First-principles data

monoclinic HfMoSn$_3$Se$_{10}$ (Cm), 2D slab, 2 layers by TM → N(E) within ~0.2 eV of E$_F$ 0.292 states/eV per atom
Ag6Cu (R-3m), (11-20) surface, 5.7 Å film by r²SCAN → N(E) within ~0.2 eV of E$_F$ 0.328 states/eV per atom
trigonal Ti$_6$In$_2$O (P$\bar{3}$m1), (10$\bar{1}$0) facet, 15.2 Å film by HSE → N(E) within ~0.2 eV of E$_F$ 0.613 states/eV per atom
CoAuSn$_4$, (10$\bar{1}$0) slab, about 8 Å thick ({211} on the underlying cubic axes) by r²SCAN → N(E) within ~0.2 eV of E$_F$ 0.553 states/eV per atom
hexagonal Sc$_6$PtTe$_2$ (P$\bar{6}$2m), (10$\bar{1}$0) facet, 6.7 Å film by DFT-LDA → N(E) within ~0.2 eV of E$_F$ 1.400 states/eV per atom
monoclinic SrLaGa$_2$ (P2$_1$/m) by r²SCAN → N(E) within ~0.2 eV of E$_F$ 0.579 states/eV per atom
orthorhombic Au$_4$InSn$_2$ (Pbam), (010) facet, 10.4 Å film by r2SCAN+SOC → N(E) within ~0.2 eV of E$_F$ 0.339 states/eV per atom
cubic Ni$_6$In$_2$C (Fm$\bar{3}$m), (111) facet, 17.3 Å film by r2SCAN+rVV10 → N(E) within ~0.2 eV of E$_F$ 0.585 states/eV per atom
Mg4Pt2GaGe, (11-20) film, about 11 Å thick (on the ordered crystal's own axes), with Cd for the outermost Mg by GGA-PBEsol (remark: doubtful) → N(E) within ~0.2 eV of E$_F$ 0.383 states/eV per atom
Pd4As (P-421c), (001) surface, 11.3 Å film by r²SCAN → N(E) within ~0.2 eV of E$_F$ 0.581 states/eV per atom
tetragonal Ti$_5$CN$_4$ (I4/mmm) by HSE → N(E) within ~0.2 eV of E$_F$ 0.310 states/eV per atom
tetragonal RhCu$_4$Zn$_5$ (P4/mmm) by rev-vdW-DF2 → N(E) within ~0.2 eV of E$_F$ 0.273 states/eV per atom
hexagonal ZrFeSb (P6$_3$mc), (11$\bar{2}$0) facet, 8.6 Å film by r²SCAN → N(E) within ~0.2 eV of E$_F$ 0.606 states/eV per atom, degree of spin polarisation around E$_F$ -10.44 %, largest local spin magnetic moment μ$_{spin}$ 2.818 Bohr magnetons
hexagonal TaZn$_3$ (P6$_3$/mmc), (0001) facet, 6.7 Å film by r2SCAN+SOC → N(E) within ~0.2 eV of E$_F$ 0.911 states/eV per atom
ScRuCoP2 (I-4m2), (100) surface, 7.6 Å film by HSE → N(E) within ~0.2 eV of E$_F$ 0.390 states/eV per atom
Pt2AuGa2 (P4/mbm) by r2SCAN+D3(BJ)-ATM → N(E) within ~0.2 eV of E$_F$ 0.230 states/eV per atom